## beta-LiAsSe2, (010) surface plane, slab thickness = 10.8 Å
PW91 results
VBM depth below vacuum: 5.1 eV

## VPtSi in F-43m, cubic, (110) surface plane, slab thickness = 8.2 Å
PBEsol results
average DOS within approximately ±0.2 eV of the Fermi level: 0.813 states/eV per atom
spin polarisation of the electronic states near the Fermi level: 31.02 %
maximum site-projected spin moment: 1.668 μB

## Sb4SeSTe4 in Pm, monoclinic, 2D form, 1 ML
PBE+D3(BJ) results
nearest-neighbor distance averaged over all atoms: 2.833 Å
vertical distance between the top and bottom atoms: 7.628 Å
length of lattice vector a: 4.142 Å
b-axis length: 7.154 Å

## YPtSb in F-43m
PBEsol results
ΔHf: -1.2 eV/atom

## Li3Bi in Immm
SevenNet-l3i5+D3(BJ) (machine-learned potential) results
volume per atom: 18 Å³ per atom

## InGaAl2O6 in R3, rhombohedral, V_Al× (site 2 of 2), 40 atoms per supercell
PBE results
average outward relaxation of the first-neighbor shell around the defect: 0.280 Å
greatest distance moved by any host atom: 0.419 Å

## Al2InGa3Sb6 in P31m, trigonal
PBEsol results
ΔHf: -0.1 eV/atom

## BiSbSeTe2 in C2/m, monoclinic, 2D form, number of layers: 2
r2SCAN+D3(BJ) results
cleaving energy: 0.3 J/m^2

## CdCN2 in C2/m
r2SCAN0 results
theoretical E_gap: 4.6 eV

## MgCd3O4 in P-43m, cubic, Cd_i×, 32-site supercell, all Δμ = 0 relative to the elemental phases
PBE results
remark: doubtful: it includes the strain energy of another functional's geometry
ΔEf: 2.7 eV

## anti-CdI2-type ditantalum carbide, O_C, 1/9 substitution
MACE-MPA-0 (machine-learned potential) results
substitution energy E_sub: -0.9 eV

## PbSnTe2 in P4/mmm, (110) surface, 9.5 Å film
LAK results
VBM depth below vacuum: 4.0 eV